Computed values

Task: estimate the optB88-vdW on rev-vdW-DF2 geometries result for an ordered monolayer of the thiol C12H26S (R-SH → RS* + ½ H2, R = dodecyl) on clean Nb(110) single-crystal surface (3.72 × 10¹⁴ molecules/cm², 2 per cell) (remark: not checked against measurements).
Answer: reaction energy per molecule relative to the uncoated surface and gas-phase molecules (negative = favorable) -3.98 eV

Q: What does rev-vdW-DF2 give for the reaction Mo(N(CH3)2)4* → Mo(CH3NCH2)(N(CH3)2)3* + H* on Si-terminated tetragonal MoSi2(112) precovered with 4.8 CH3 per nm² (slab area 1.65 × 10⁻¹⁴ cm² per cell) (remark: this method missed its lab check on clean surfaces' barriers; the barrier may be too high, as the path starts above the reactants' lowest state; the clean surface was searched harder than the layer; it binds differently on the clean surface)?
A: The ΔETS relative to the clean surface (gas-phase reference for both) is 3.16 eV.

Q: What does PBEsol on HSE06 geometries give for the Mg–Ge complex (Mg_{Al}–Ge_{Al}) in w-aluminum nitride (charge -1, spin 1/2, about C1 symmetry, nucleus: Al with 4 N at 1.84 to 1.90 Å, 3.22 Å from the atom with the most spin) (remark: this charge is never the stable one)?
A: The ²⁷Al CQ is -4.41 MHz and the Voronoi atomic spin population ρ is 0.015 electrons.

Task: estimate the r2SCAN on HSE06 geometries result for Li on Zn's site next to W on In's site in InGaZnO4 (P2/m) (Ga and Zn ordered in rows, charge 0, spin 1, on the In site with 6 O at a mean 2.19 Å, about C1 symmetry, nucleus: In with 6 O at 2.14 to 2.24 Å, 3.35 Å from the atom with the most spin) (remark: sensitive to the k-mesh).
Answer: NQCC of ¹¹⁵In 150 MHz and Voronoi atomic spin population ρ 0.021 electrons

Q: What does r2SCAN on HSE06 geometries give for Si on Hf's site next to Ta on Hf's site in monoclinic HfO2 (P21/c) (charge 0, spin 1/2, about C1 symmetry, nucleus: O with 3 Hf at 2.06 to 2.14 Å, 2.72 Å from the atom with the most spin) (remark: in a test radical the isotropic part was over 25% off the all-electron value)?
A: The ¹⁷O A_iso is -35.2 MHz and the ¹⁷O anisotropic HFCC A_aniso (A∥ = A_iso + 2A_aniso) is -3.28 MHz.

Task: estimate the HSE06 result for a Br dopant on an O site in β-gallium(III) oxide (C2/m) (O site type: 3 × Ga at mean 1.91 Å, spin polarization 1 μB at q = +2 and 0 μB at q = +1) (remark: one charge is never the lowest (negative U); such energies were too low in their lab check).
Answer: Eem for electron capture at q = +2 (vertical, if radiative) 2.59 eV

Q: What does r²SCAN give for an O atom (bonded to 2 Ga; 1.55 Å from the defect) at interstitial H (charge -1; as a hydroxyl; nearest metals Ga at 2.4 Å, Ga at 2.5 Å, Ga at 2.6 Å, Ga at 2.6 Å and Ga at 2.9 Å) in non-crystalline Ga-Zn oxide of metal composition Ga:Zn = 5:1 (remark: such values missed their lab check; a learned potential made the glass; metals trap two of the electrons; includes a lasting rearrangement of the glass)?
A: The oxygen-17 quadrupolar coupling C_Q is -4.71 MHz and the asymmetry parameter of the nuclear quadrupole interaction is 0.48.

Task: estimate the TASK on r2SCAN geometries result for heavily magnesium-doped GaAlAs2 (P-4m2) with 12.5% gallium-site substitution (1.4×10²¹ cm⁻³) (ordered alloy phase, periodic dopants in the neutral charge state, undoped r2SCAN lattice vectors, spin-orbit effects omitted) (remark: not checked against measurements).
Answer: Fermi level depth below the valence band maximum (undoped host, rigid-band approximation, same hole concentration) 0.296 eV and rigid-band density of states at the Fermi level of the undoped host at the same hole concentration 7.4e+21 per eV per cm³

Q: What does DD-PBE0 on HSE06 geometries give for Sc on Si's site next to a vacancy of C in 4H-SiC (P63mc) (4H polytype, charge 0, spin 1/2, on the hexagonal site of C and the quasi-cubic site of Si, about Cs symmetry, nucleus: Si with 3 C at 1.85 to 1.90 Å, 3.23 Å from the atom with the most spin, mean of 2 alike) (remark: the isotropic part lacks core polarization)?
A: The ²⁹Si Fermi contact term is -37.6 MHz and the b(²⁹Si) (A∥ = a + 2b) is -7.67 MHz.

Q: What does r2SCAN+rVV10 give for the reaction Ga(CH3)3(g) → Ga(CH3)2* + CH3* (dissociative adsorption; Ga(CH3)2 goes to the N atom and CH3 to the Ga atom) at two bonded surface atoms (bare Ga and bare N) on clean GaN(10-10) surface with one substitutional silicon atom at the nearest like top-layer site not directly bonded to the reacting site (slab model with a 1.32 nm² lateral cell)?
A: The r(Ga-N), bond formed, in the product geometry is 1.91 Å and the r(C-Ga), bond formed, in the product geometry is 1.97 Å.

Q: What does harmonic transition-state theory on RPBE//rev-vdW-DF2 give for MoOCl4* → MoCl4* + O* on Mo3Si(110), Si-terminated, 5.9 CH3 nm⁻² precoverage (slab area 1.35 × 10⁻¹⁴ cm² per cell) (remark: the layer rearranges into a higher form than its reference, and a lower one may exist; may be too fast, as any rise to the separated fragments isn't counted)?
A: The log10 γ (reaction probability per gas-phase collision with the surface, no blocking by the layer, 300 °C) is -20.1.

Q: What does HSE06 on r2SCAN+rVV10 geometries give for 2H-WS2 (space group P63/mmc) with Mo replacing 4.17% of the W atoms (7.7×10²⁰ cm⁻³) (layered bulk, periodic dopants (q = 0), undoped r2SCAN+rVV10 cell, w/o SOC) (remark: not checked against measurements)?
A: The number of itinerant carriers in the host bands per dopant is 0.00, the computed host Eg without dopants is 1.576 eV and the energy separation of filled and empty bands in the doped crystal at the calculated k-points is 1.546 eV.

Task: estimate the r²SCAN result for the Sn–B complex (Sn_{Ga}–B_{Ga}) in zinc-blende gallium arsenide (F-43m) (charge +1, Cs symmetry, local vibrational mode: the 2nd highest of 3).
Answer: fractional contribution of the defect's boron atom to the kinetic energy of the mode 0.94, fraction of the mode's kinetic energy on an As atom 2.17 Å from the defect's B (larger fraction of 2 such atoms) 0.03, proportion of the vibrational mode's kinetic energy carried by an As neighbour 2.17 Å away from the B of the defect (lesser share of 2 such neighbours) 0.02 and angle of the mode eigenvector to a ⟨110⟩ axis at the defect's boron atom 1 degrees

Task: estimate the HSE06 result for In on Si's site next to Pt on Si's site in diamond cubic Si (Fd-3m) (net spin 1 μB at charge 0 and 0 μB at charge -1) (remark: such barriers missed their lab check, and real ones can be far lower).
Answer: electron capture barrier from Marcus theory (initial charge state 0) 0.13 eV

Q: What does DD-PBE0 on HSE06 geometries give for the Nb–La complex (Nb_{Zr}–La_{Zr}) in monoclinic zirconium dioxide (P21/c) (charge +1, spin 1/2, about C1 symmetry, nucleus: Zr with 7 O at 2.03 to 2.51 Å, 2.51 Å from the atom with the most spin) (remark: a lower, rearranged state exists)?
A: The e²qQ/h (⁹¹Zr) is 28.2 MHz and the Voronoi atomic spin population ρ is -0.015 electrons.

Task: estimate the ωB97M-V/SMD//B3LYP-D4 with no outer waters result for [Mo(H3SiO4)(OH)3(H2O)](aq) (trigonal bipyramidal, triplet, ligand bound by 1 O, protonated at O ×3; ligand, in any protonation state: silicate).
Answer: Mo charge in Knizia's intrinsic atomic orbital scheme 1.72 e, intrinsic atomic orbital (IAO) charge of the H3SiO4 ligand -0.57 e, net charge on the water ligand from IAO population analysis 0.18 e, average intrinsic atomic orbital (IAO) charge per OH ligand -0.44 e, max q_IAO(H) 0.443 e and spin population on Mo 1.87

Q: What does ωB97M-V//ωB97X-D3(BJ) give for gaseous Cu(nacnac)(C2H4) (name: (N,N'-dimethyl-2,4-pentanediiminato)(ethylene)copper) (remark: the ion is at best metastable)?
A: The weight of C-centered 2p orbitals in the rearranged anion's excess-electron orbital is 72 %, the weight of N-centered 2p orbitals in the rearranged anion's excess-electron orbital is 20 % and the ⟨r²⟩^(1/2) of the extra electron's orbital in the rearranged anion is 2.4 Å.

Q: What does HSE06 on r2SCAN geometries give for an In atom (bonded to 6 O; 3.96 Å from the defect) at interstitial H (charge +1; as a hydroxyl; nearest metals In at 2.6 Å, In at 2.6 Å, In at 2.8 Å, Zn at 2.9 Å and Zn at 3.1 Å) in non-crystalline In-Zn oxide of metal composition In:Zn = 1:1 (remark: such values missed their lab check, which had only other elements; a learned potential made the glass)?
A: The ¹¹⁵In quadrupolar coupling constant C_Q is -210 MHz.

Task: estimate the rev-vdW-DF2 result for the band of the O-H stretch of weakly hydrogen-bonded OH bonded to Si (the 2nd highest in wavenumber of 3 such; one mode per cell) at the reacting site after the step Hf-O-H* + ZrCl4 → Hf-O-ZrCl3* + HCl (earlier: HfCl4 binds at O-H and loses Cl as HCl, then H2O replaces the grafted group's Cl with OH, releasing HCl (three times)) on OH-terminated α-cristobalite SiO2(101) with 4.9 single Si-OH groups per nm² (computational cell 1.6 nm² in area) (remark: such values missed their lab check in r2SCAN+rVV10; the product may have lower forms).
Answer: vibrational frequency in the harmonic approximation 3549 cm⁻¹

Q: What does PBEsol on rescaled r2SCAN geometries give for an additional O atom in a-W64B20N16 (in one cell, at the most stable site, with nearby atoms W 2.17, W 2.19, W 2.19, W 2.21, N 2.46 Å away, without zero-point energy) (remark: not checked against measurements; a learned potential made the glass)?
A: The energy of solution per solute atom at the most favorable site with respect to gas-phase triplet O2 is -2.85 eV.

Q: What does HSE06 on r2SCAN geometries give for a Zn atom (bonded to 4 O; 2.99 Å from the defect) at an O vacancy (charge +2; the missing O was bonded to 2 Ga and 1 Zn; nearest metals Zn at 1.8 Å, Ga at 2.1 Å, Ga at 2.6 Å, Zn at 3.0 Å and Ga at 3.3 Å) in non-crystalline Ga-Zn oxide of metal composition Ga:Zn = 2:1 (remark: such values missed their lab check; a learned potential made the glass; the sign means little, as η is near 1)?
A: The ⁶⁷Zn NQCC (C_Q) is -20.5 MHz.

Task: estimate the HSE06 ΔSCF on r2SCAN geometries result for the H–H complex (H_{i}–H_{i}) in zinc-blende cadmium telluride (F-43m) (charge 0, atom: Cd with 4 Te at 2.83 to 2.84 Å, 5.4 Å from the defect) (remark: such values missed their lab check, which had only other elements).
Answer: Cd 3d core-level shift relative to the perfect crystal -0.01 eV

Task: estimate the RPBE result for Ni(111) with adsorbed N2 and no other surface species or termination layer (not dissociated, surface concentration 1.20E14 cm-2).
Answer: shortest N-Ni bond length between adsorbate and surface 1.83 Å

Task: estimate the r2SCAN+rVV10 + harmonic transition-state theory on rescaled r2SCAN geometries and vibrations result for B migration by the interstitial mechanism in Ta4N5 (I4/m) (in the slowest direction, within the (001) plane) (remark: not checked against measurements; the barrier for three-dimensional diffusion is at rougher settings; one hop wasn't confirmed by a DFT saddle, so a barrier may be higher; a lower path may have been missed; most of the impurity would be trapped at vacancies, so a measured diffusivity would be lower).
Answer: log10 diffusivity (m²/s, T = 100 °C) -54.7, log10 diffusivity (m²/s, T = 400 °C) -33.1, log10 diffusivity (m²/s, T = 800 °C) -23.1, effective activation energy of diffusivity, −kB d(ln D)/d(1/T), at 400 °C 3.59 eV and log₁₀[D₀/(m² s⁻¹)] at 400 °C -6.2